Computed values

The (11-20) surface of RbLaO2 (space group R-3m) (7.5 Å film) was studied in r²SCAN, where its conduction band minimum below the vacuum level equals 0.7 eV.